First-principles data

TiRu7O16 (Immm) by r2SCAN -> largest phonon band gap 16 1/cm
Sr2MnHfO6 (C2/m) by r2SCAN+U -> largest phonon band gap 111 1/cm
Ti3SeCl7 (P3) by r2SCAN+U+rVV10 -> largest phonon band gap 7 1/cm
MgGeF4 (C2) by r2SCAN+rVV10 -> largest phonon band gap 6 1/cm
MnTi2GeO6 (R3) by r2SCAN+U -> largest phonon band gap 13 1/cm